[HSE06@PBE] trigonal ZnCd2Te3 [P3m1, trigonal]: computed minimum vertical band gap = 1.266 eV
[RPBE+D3] tetragonal AlIn2As3 [I-4m2, tetragonal], (100) slab, 6.4-Å-thick slab (remark: doubtful: it includes the strain energy of another functional's geometry): surface energy σ = 0.72 J/m²
[PET-OMat-S (machine-learned potential)] tetragonal ordered Sn0.5Si0.5C [I-42d, tetragonal]: bulk modulus K = 161 GPa
[DFT (LDA)] orthorhombic Ga2In3P3As2 [Imm2, orthorhombic]: E_f = -0.25 eV atom⁻¹